Simulation summary

Crystal	Functional	Energy from the start [eV]
Si: silicon with 3 Si added, in charge state +2, structure eb6031	r²SCAN	-0.37
In2O3: In2O3 with 2 F and 1 H added, in charge state −1, structure ea7b2f	PBEsol	0.08